VASP (PBE+U) predicts that Hg in Ga32In4N36 has a hole capture barrier height of 0.265 eV, a log₁₀ C$_{p}$ of -8.08 cm³/s and a rate coefficient for radiative electron capture of 0.269 10⁻¹³ cm³/s.